{"formula": "InRhRuSb4", "sg": "P4mm, #99", "xc": "r²SCAN+rVV10", "ρ [g/cc]": 8.38, "E_hull (compound itself excluded from the hull) [meV per atom]": 245, "E_coh [eV/atom]": 3.89, "N(EF) [per eV per atom]": 0.39}
{"formula": "WTa2O7", "sg": "Immm, #71", "xc": "r²SCAN+rVV10", "largest atomic magnetic moment [μB]": 0.09, "volume magnetization μ0M [T]": 0.02, "absolute DOS spin polarization at EF [%]": 77}
{"formula": "Zn3InAlN4", "sg": "P21/c", "xc": "DFT (r2SCAN)", "E_f [eV/atom]": -0.3}
{"formula": "Fe10O15H2Br2", "sg": "C2, #5", "xc": "r²SCAN+U+rVV10", "ρ [g/cc]": 4.09, "E_hull (compound itself excluded from the hull) [meV per atom]": 58}
{"formula": "IrCd3O6", "sg": "R-3, #148", "xc": "DFT (r2SCAN)", "largest atomic magnetic moment [μB]": 1.12, "volume magnetization μ0M [T]": 0.00, "energy of the lowest non-ferromagnetic order relative to the ferromagnetic state [meV per magnetic atom]": -71}
{"formula": "La2Sr3Sb4", "sg": "Pnma, #62", "xc": "DFT (r2SCAN)", "volume per atom [A^3/atom]": 35}
{"formula": "PbNaCs4NS3", "sg": "P-1, #2", "xc": "DFT (r2SCAN)", "remark": "the magnetic order is undecided", "magnetic moment per atom [μ_B/atom]": 0.1}
{"formula": "SbAsS3", "sg": "P2_1/c, #14", "xc": "DFT (r2SCAN)", "magnetic moment per atom [μ_B/atom]": 0.0}
{"formula": "MnTa4C3", "sg": "P6_3/mmc, #194", "case": "NM calculation", "xc": "DFT (r2SCAN)", "E_f [eV/atom]": -0.4}
{"formula": "Pd6NiSb", "sg": "P4/nmm, #129", "xc": "DFT (r2SCAN)", "remark": "the magnetic order is undecided", "magnetic moment per atom [μ_B/atom]": 0.0}
{"formula": "AlFeLiH6", "sg": "P312, #149", "xc": "the RPA on a reaction (on r²SCAN's orbitals)", "average E_des for full H2 desorption at the RPA level [eV per molecule]": 0.26}
{"formula": "Al11FeMn3", "sg": "P1, #1", "xc": "DFT (r2SCAN)", "magnetic moment per atom [μ_B/atom]": 0.2}
{"formula": "Co4Mo3MgGe4(110) surface", "sg": "I-42m, #121", "case": "NM calculation", "xc": "r²SCAN+rVV10", "remark": "may be polar", "surface energy σ [J/m^2]": 2.7}
{"formula": "norbergite-type Fe3BO6", "xc": "r²SCAN+U", "calculated bandgap energy [eV]": 2.2}
{"formula": "ScPdZnF7", "sg": "P-1, #2", "xc": "DFT (r2SCAN)", "E_f [eV/atom]": -2.9}
{"formula": "TaInS4", "sg": "P1, #1", "xc": "r²SCAN+rVV10", "largest atomic magnetic moment [μB]": 0.33, "volume magnetization μ0M [T]": 0.00, "absolute DOS spin polarization at EF [%]": 0.00, "energy of the lowest non-ferromagnetic order relative to the ferromagnetic state [meV per magnetic atom]": -28}